Simulation summary

Cd5S3Se2 [Cm, no. 8] was studied in DFT (r2SCAN), where its volume equals 26.8 Å³/atom.

Within DFT-PBEsol, AgTeCl6 [Fm-3m] is found to have a volume of 31.6 Å³/atom.

La2Lu4IrTe2 [Amm2] was studied in DFT (r2SCAN), where its volume equals 27.6 Å³/atom.

Within PET-OMAD-S (machine-learned potential), AsIn2Ti5 [Fmmm, no. 69] is found to have a volume of 16.9 Å³/atom.